substitutional Ti on Al sites at the Al3Sc(111)/TaN(0001) interface (WC-type TaN, N-terminated), one solute atom per 0.87 nm², matched at 1:4 surface cells, rotated by 0°, TaN strained by -1.6% and -1.6% by r²SCAN (remark: this method missed its lab check; an idealized interface, with no sites tried inside the TaN; a lower, rearranged form isn't counted; may not be fully relaxed; the conductor would break within itself first; the fracture surfaces are metastable) -> solute-induced change in the work of separation per solute atom in the Rice-Wang model, solute on the TaN side after fracture (negative = embrittling) -2.60 eV, solute-induced change in the work of separation per unit area, with the solute left on the TaN fracture surface -0.48 J/m²
bare Ru(0001), band of the C-C stretch of CH bonded to two C and Ru (the 3rd highest in wavenumber of 4 such; one mode per cell) at the reacting site after the step RuCp2 → C10H9Ru* + H* (RuCp2 dissociates at a C-H bond of a ring), 1.0 nm² cell by r2SCAN+rVV10 (remark: such values missed their lab check in r2SCAN+rVV10; the product may have lower forms) -> harmonic wavenumber 1124 cm⁻¹, ν̃_harm with H replaced by ²H 1068 cm⁻¹
amorphous InGaZnO4 with 6.9 OH per nm², C atom (in a molecule with no bond to the surface; bonded to O and Mo; one of 6 alike) of intact adsorbed Mo(CO)6, coverage 0.86 per nm² by r2SCAN ΔSCF on r2SCAN+rVV10 geometries (remark: not checked against measurements; one small patch, and a learned potential made the glass; the surface is metastable, as it has a lower form) -> C 1s binding energy shift referenced to the C bonded to O and Mo in gas-phase hexacarbonylmolybdenum -1.19 eV, initial-state part of the C 1s shift (relative to C bonded to O and Mo in gaseous hexacarbonylmolybdenum) -0.29 eV, final-state (screening) part of the C 1s shift (relative to C bonded to O and Mo in gaseous hexacarbonylmolybdenum) -0.90 eV
isolated iridium adatom on the (111) surface of silver subjected to 3% tensile biaxial strain by transition-state theory on RPBE with r2SCAN+rVV10's prefactor (remark: not checked against measurements; the search for paths was incomplete; a saddle lies slightly off the traced path; functionals disagree on its spin; the prefactor is assumed, and may be tenfold off) -> per-path rate constant for adatom exchange with a surface atom at 25 °C 4.5e+09 s⁻¹, per-path rate constant for adatom exchange with a surface atom at 100 °C 1.5e+10 s⁻¹, per-path rate constant for adatom exchange with a surface atom at 250 °C 5.8e+10 s⁻¹
Si vacancy with added 3 H near the interface of Si3N4 on Si(001), 3.8 Å into the Si from interface 1 by TASK (remark: one site in one model; the same calculation in HSE06 missed its lab check) -> 0/-1 CTL with respect to the VBM of Si 0.74 eV
the reaction Cu(cod)* → Cu(cyclo[CCH2CH2CHCHCH2CH2CH])* + H* on Al/Cu-terminated θ-CuAl2(101), cod: 1,5-cyclooctadiene by harmonic transition-state theory on RPBE//rev-vdW-DF2 -> log10 of the forward rate constant in s⁻¹ at 200 °C 0.3, log10 of the forward rate constant in s⁻¹ at 300 °C 2.4, log10 of the forward rate constant in s⁻¹ at 400 °C 3.9, log10 of the backward rate constant in site⁻¹ s⁻¹ at 300 °C and unit coverages 3.8
amorphous gallium zinc oxide with an atomic Ga:Zn ratio of 2:1, O atom (bonded to 1 Ga and 3 Zn; 3.09 Å from the defect) at interstitial H (charge +1; as a hydroxyl; nearest metals Ga at 2.3 Å, Ga at 2.4 Å, Ga at 2.6 Å, Ga at 3.3 Å and Ga at 3.3 Å) by LAK on r2SCAN geometries (remark: such values missed their lab check; a learned potential made the glass) -> C_Q(¹⁷O) -3.50 MHz
HfZrO4 in P21, Pt on Hf's site, an ordered alloy, with the pure elements as reservoirs by rev-vdW-DF2 with HSE06 band edges (remark: not checked against measurements) -> defect formation energy at mid-gap 10.28 eV, defect charge state q (EF at midgap) -1 e